DFT results

- jervisite (NaScSi2O6): hybrid DFT (HSE06) computed Eg 7.06 eV
- defect chalcopyrite HgGa2S4 (I-4): hybrid DFT (HSE06) computed Eg 2.70 eV; vs observed: band gap = 2.84 eV (defect chalcopyrite, 298 K)
- GaTeBr (P2_1/c): DFT (PBE) computed Eg 2.06 eV
- RbAuCl3 (C2/m): HSEsol computed Eg 2.03 eV